Simulation summary

- Ru_2 on Si(111) terminated with 1 ML CH3, counted as one CH3 per top Si atom, lowest-lying isomer found, unreacted with the support: HSE06+D3(BJ)//r²SCAN+rVV10 (remark: the same calculation in r2SCAN+rVV10 missed its lab check; may include a change of the surface itself; an atom lies within the surface; includes the cost of raising sunken adatoms to the surface; a much lower form may have been missed; rests on an intact structure that is metastable against reacting with the surface) binding energy per atom against isolated adatoms (positive if bound) -3.17 eV, energy to detach one atom as an isolated adatom -6.34 eV
- Cu_6 on the (101) face of α-cristobalite SiO2, single silanol number 4.9 OH/nm², lowest-lying isomer found, unreacted with the support: rev-vdW-DF2 (remark: the same calculation in r2SCAN+rVV10 missed its lab check; a cluster changed between flat and heaped in this method; the flat form isn't level) binding energy per atom against isolated adatoms (positive if bound) 1.63 eV, energy per atom relative to the bulk metal 1.50 eV, binding energy per atom against free atoms (positive if bound) 2.10 eV, energy to split into adsorbed clusters of 4 and 2 atoms 1.85 eV, energy to split into adsorbed clusters of 3 and 3 atoms 2.86 eV
- 3-atom Pt cluster on Ru(0001), with a full layer of H in fcc hollows, lowest-energy structure found, surface reactions included: r²SCAN+rVV10 (remark: this method missed its lab check; it reacts with the surface, and a lower structure may well be missing) binding energy per atom against isolated adatoms (positive if bound) 0.81 eV, energy per atom relative to the bulk metal 0.63 eV, binding energy per atom against free atoms (positive if bound) 5.48 eV
- 6-atom tungsten cluster on the (111) surface of iridium, lowest-lying isomer found, unreacted with the support: GGA-PBEsol (remark: the same calculation in r2SCAN+rVV10 missed its lab check; a larger cell may hold a lower, longer shape) binding energy per atom against isolated adatoms (positive if bound) 0.45 eV, energy to detach one atom as an isolated adatom 0.69 eV, energy per atom relative to the bulk metal 1.28 eV, binding energy per atom against free atoms (positive if bound) 7.87 eV, energy to split into adsorbed clusters of 4 and 2 atoms 1.75 eV, energy to split into adsorbed clusters of 3 and 3 atoms 0.91 eV